Simulation summary

## ScPd (space group Cmcm)
DFT-r2SCAN results
spectral extent of optical hyperbolicity: 0.00 eV
average interband contribution to Im(ε) in the 800–2500 nm range: 25

## BaNiSn<sub>3</sub> (space group I4mm)
DFT-r2SCAN results
spectral extent of optical hyperbolicity: 0.00 eV
average interband contribution to Im(ε) in the 800–2500 nm range: 31

## Sr<sub>2</sub>Ni<sub>4</sub>ZnGe<sub>3</sub> (space group P-4m2)
DFT-r2SCAN results
spectral extent of optical hyperbolicity: 0.00 eV
average interband contribution to Im(ε) in the 800–2500 nm range: 33

## Sc<sub>6</sub>Rh<sub>5</sub>Si (space group Cmmm)
DFT-r2SCAN results
spectral extent of optical hyperbolicity: 0.00 eV
average interband contribution to Im(ε) in the 800–2500 nm range: 46

## BaIrAl<sub>6</sub> (space group P4/mmm)
DFT-r2SCAN results
spectral extent of optical hyperbolicity: 0.00 eV
average interband contribution to Im(ε) in the 800–2500 nm range: 36

## Mg<sub>2</sub>PdIn<sub>5</sub> (space group Cmcm)
DFT-r2SCAN results
spectral extent of optical hyperbolicity: 0.00 eV
average interband contribution to Im(ε) in the 800–2500 nm range: 86

## Zr<sub>2</sub>Zn<sub>3</sub> (space group P4/mbm)
DFT-r2SCAN results
spectral extent of optical hyperbolicity: 0.00 eV
average interband contribution to Im(ε) in the 800–2500 nm range: 42

## ScPt3Ga2 (space group P63/mmc)
DFT-r2SCAN results
spectral extent of optical hyperbolicity: 0.00 eV
average interband contribution to Im(ε) in the 800–2500 nm range: 35

## RhAuZn<sub>4</sub> (space group Immm)
DFT-r2SCAN results
spectral extent of optical hyperbolicity: 0.46 eV
average interband contribution to Im(ε) in the 800–2500 nm range: 40

## Zr<sub>6</sub>AuAl (space group P4/mmm)
DFT-r2SCAN results
spectral extent of optical hyperbolicity: 0.00 eV
average interband contribution to Im(ε) in the 800–2500 nm range: 51

## Mg<sub>2</sub>Ni<sub>5</sub>Si<sub>4</sub> (space group Fmmm)
DFT-r2SCAN results
spectral extent of optical hyperbolicity: 0.00 eV
average interband contribution to Im(ε) in the 800–2500 nm range: 37

## Y<sub>5</sub>CoRh<sub>4</sub> (space group P4/mmm)
DFT-r2SCAN results
spectral extent of optical hyperbolicity: 0.00 eV
average interband contribution to Im(ε) in the 800–2500 nm range: 37